## Ga4PtNi (space group P4/mmm)
DFT-r2SCAN results
DOS at the Fermi level (SOC included): 0.37 per eV per atom

## Mg2SbS (space group R-3m)
DFT-r2SCAN results
DOS at the Fermi level (SOC included): 0.24 per eV per atom

## pyrite-type PtSb2 (space group Pa-3)
DFT-r2SCAN results
DOS at the Fermi level (SOC included): 0.04 per eV per atom

## Mo2Ta5Ti5 (space group C2/m)
DFT-r2SCAN results
DOS at the Fermi level (SOC included): 1.18 per eV per atom

## InAuPtRh (space group Pmmm)
DFT-r2SCAN results
DOS at the Fermi level (SOC included): 0.79 per eV per atom

## Au4Ba2GeSi3 (space group P-4m2)
DFT-r2SCAN results
DOS at the Fermi level (SOC included): 0.44 per eV per atom

## Ga3PtMg2 (space group P63/mmc)
DFT-r2SCAN results
DOS at the Fermi level (SOC included): 0.21 per eV per atom

## AlAuV6 (space group Pm-3)
DFT-r2SCAN results
DOS at the Fermi level (SOC included): 1.20 per eV per atom

## FeCo4Pt5 (space group Pmmm)
DFT-r2SCAN results
DOS at the Fermi level (SOC included): 0.66 per eV per atom
E_coh (SOC): 5.06 eV atom⁻¹

## IrRu2Cr (space group Pnma)
DFT-r2SCAN results
DOS at the Fermi level (SOC included): 0.75 per eV per atom
E_coh (SOC): 5.55 eV atom⁻¹

## Au2Pd3Cr (space group Cmmm)
DFT-r2SCAN results
DOS at the Fermi level (SOC included): 0.67 per eV per atom

## Zn3Au12Mn (space group P-6m2)
DFT-r2SCAN results
DOS at the Fermi level (SOC included): 0.29 per eV per atom

## Al3Zn3Ta2 (space group Pmmm)
DFT-r2SCAN results
DOS at the Fermi level (SOC included): 0.30 per eV per atom
E_coh (SOC): 3.99 eV atom⁻¹

## Sn4Au3PdBa2 (space group P-4m2)
DFT-r2SCAN results
DOS at the Fermi level (SOC included): 0.47 per eV per atom

## Y3Rh2PtZn3 (space group P-62m)
DFT-r2SCAN results
DOS at the Fermi level (SOC included): 0.60 per eV per atom
E_coh (SOC): 4.41 eV atom⁻¹

## Zn2AuAg (space group P4/mmm)
DFT-r2SCAN results
DOS at the Fermi level (SOC included): 0.24 per eV per atom

## Pt3RhNb (space group Cmcm)
DFT-r2SCAN results
DOS at the Fermi level (SOC included): 0.79 per eV per atom
E_coh (SOC): 5.99 eV atom⁻¹

## CoNiPt2 (space group Pmmm)
DFT-r2SCAN results
DOS at the Fermi level (SOC included): 0.96 per eV per atom
E_coh (SOC): 5.00 eV atom⁻¹

## SnZnRh (space group P4/nmm)
DFT-r2SCAN results
DOS at the Fermi level (SOC included): 0.40 per eV per atom

## IrFe2V (space group P4/mmm)
DFT-r2SCAN results
DOS at the Fermi level (SOC included): 0.68 per eV per atom
E_coh (SOC): 5.29 eV atom⁻¹

## MnBiO4 (space group Cmmm)
r2SCAN+U results
DOS at the Fermi level (SOC included): 0.10 per eV per atom

## ZnCuIr2Ba4 (space group P-6m2)
r2SCAN+rVV10 results
DOS at the Fermi level (SOC included): 0.69 per eV per atom

## Y4AsTeSe2 (space group P2/m)
r2SCAN+rVV10 results
DOS at the Fermi level (SOC included): 0.39 per eV per atom

## Au2Mg8Ge (space group Immm)
DFT-r2SCAN results
DOS at the Fermi level (SOC included): 0.28 per eV per atom

## VAu2Zn (space group P4/mmm)
DFT-r2SCAN results
DOS at the Fermi level (SOC included): 0.42 per eV per atom

## BiSn2In2 (space group I4/mmm)
r2SCAN+rVV10 results
DOS at the Fermi level (SOC included): 0.49 per eV per atom

## IrAg2Ga8 (space group C2/m)
DFT-r2SCAN results
DOS at the Fermi level (SOC included): 0.24 per eV per atom

## InPdHf (space group P-62c)
DFT-r2SCAN results
DOS at the Fermi level (SOC included): 0.35 per eV per atom

## AuPd5As (space group P4/mmm)
DFT-r2SCAN results
DOS at the Fermi level (SOC included): 0.43 per eV per atom

## Ni4Au (space group I4/m)
DFT-r2SCAN results
DOS at the Fermi level (SOC included): 1.31 per eV per atom

## CuPt8La3 (space group R3m)
DFT-r2SCAN results
DOS at the Fermi level (SOC included): 0.56 per eV per atom
E_coh (SOC): 5.65 eV atom⁻¹

## Au14MgGe (space group Amm2)
DFT-r2SCAN results
DOS at the Fermi level (SOC included): 0.35 per eV per atom